Simulation summary

Q: What does rev-vdW-DF2 give for NH3 adsorbed on (10-15)-oriented Ru precovered with ethylbenzene at 1.8 × 10¹⁴ molecules/cm² (1.69 nm² cell, PhEt: ethylbenzene) (remark: this method missed its lab check on clean surfaces; the clean surface's cell may differ in width)?
A: The E_ads − E_ads(clean surface), positive if weaker is 0.40 eV.

Task: estimate the optB88-vdW//rev-vdW-DF2 result for N2H4 on rhodium(111) with a Me-amd precoverage of 2.5 per nm² (1.57 nm² cell, Me-amd: N,N'-dimethylacetamidinate) (remark: the same calculation in rev-vdW-DF2 missed its lab check on clean surfaces; the clean surface's cell may differ in width).
Answer: E_ads − E_ads(clean surface), positive if weaker 0.18 eV